DFT results

With r2SCAN, we obtain for L12 GeNi₃ (at 8 gigapascals) a volume per atom of 10.7 A^3/atom.